Calculated properties

| compound | system | method | remark | first vertical ionization energy [eV] | adiabatic IP [eV] | EA_vert [eV] | EA_ad [eV] | vertical detachment energy of the anion [eV] |
|---|---|---|---|---|---|---|---|---|
| gaseous SnBr3 | name: tin tribromide | r²SCAN-D4//ωB97X-D3(BJ) | not checked against measurements | 9.01 | 8.34 | 3.17 | 3.90 | 4.19 |